amorphous InGaZnO4 quenched at 270 K/ps, Ga atom (neighbours O at 1.83, 1.86 and 1.87 Å; H at 1.60 Å; nearest metal In at 3.25 Å; 1.6 Å from the defect) at an O vacancy holding one H (charge -1; as H on metal; the missing O was bonded to 2 In, 1 Ga and 1 Zn; nearest metals Zn at 1.8 Å, In at 1.8 Å, Ga at 1.9 Å, In at 2.7 Å and Ga at 3.3 Å) by HSE06 on r2SCAN geometries (remark: such values missed their lab check; a learned potential made the glass; it may ionize in a larger cell; metals trap two of the electrons, and in HSE06 such forms are almost never as stable as charge +1; includes a lasting rearrangement of the glass) -> ⁷¹Ga C_Q 18.7 MHz, asymmetry parameter η of the electric field gradient tensor 0.55